Computed values

| crystal | symmetry | functional | result |
|---|---|---|---|
| Ta2Si | Pnma | r²SCAN+rVV10 | bulk modulus 225 GPa |
| V3Re(211) surface | Fm-3m | r2SCAN meta-GGA | work function 4.06 eV |
| HgCd2S3 | Cmc21 | r2SCAN meta-GGA | volume 25.6 Å³ per atom |
| RbAg2AsS4(011) surface | I222 | r²SCAN+rVV10 | surface energy 0.33 J/m² |